DFT results

- c-In2O3, bromine-for-oxygen substitution, charge +2, spin 1/2, about C1 symmetry, nucleus: Br with 1 O at 2.36 Å and 4 In at 2.48 to 2.97 Å, part of the defect, 2.36 Å from the atom with the most spin: DFT-HSE06 (remark: the isotropic part lacks core polarization) principal ⁷⁹Br hyperfine value (smallest in size) 196 MHz, principal ⁷⁹Br hyperfine value (middle in size) 197 MHz, principal ⁷⁹Br hyperfine value (largest in size) 827 MHz